Calculated properties

| Crystal | Symmetry | Case | Theory | Remark | Highest zone-center phonon frequency [cm⁻¹] |
|---|---|---|---|---|---|
| tetragonal Ga$_{2}$PdMn | P4/mmm | - | MACE-MPA-0 (machine-learned potential) | not the ground state; without LO-TO splitting | 181 |
| triclinic RuZr$_{6}$S | P-1 | - | DFT-PBEsol | without LO-TO splitting | 457 |
| trigonal Pb$_{2}$BaTe$_{3}$ | P-3m1 | - | PET-MAD-S 1.6 (machine-learned potential) | without LO-TO splitting | 134 |
| trigonal CsScSe$_{2}$O$_{8}$ | P-3m1 | - | MACE-MPA-0 (machine-learned potential) | without LO-TO splitting | 905 |
| monoclinic C$_{7}$H$_{10}$O$_{5}$ | P2$_{1}$ | at a pressure of 0.5 GPa | r²SCAN+D3(BJ) | without LO-TO splitting | 3316 |
| tetragonal Ni$_{2}$PtSc$_{3}$ | P4/mmm | - | MACE-MPA-0 (machine-learned potential) | without LO-TO splitting | 224 |
| orthorhombic CdCu$_{2}$GeSe$_{2}$Te$_{2}$ | Fmm2 | - | PET-OMAD-S (machine-learned potential) | without LO-TO splitting | 236 |
| rhombohedral TiSrH$_{4}$ | R-3m | at a pressure of 6 GPa | DFT-r2SCAN | without LO-TO splitting | 1620 |
| orthorhombic PbAlPd$_{6}$ | Amm2 | - | PET-OMat-S (machine-learned potential) | without LO-TO splitting | 217 |
| orthorhombic MnPt$_{3}$Fe$_{4}$ | Pmmm | - | DFT-PBEsol | without LO-TO splitting | 279 |
| Sr4PdCuZn2 | P-6m2 | - | r²SCAN+D3(BJ) | without LO-TO splitting | 197 |
| monoclinic KrF$_{3}$ | P2$_{1}$/c | at a pressure of 1 GPa | PET-MAD-S 1.6+D3(BJ) (machine-learned potential) | without LO-TO splitting | 606 |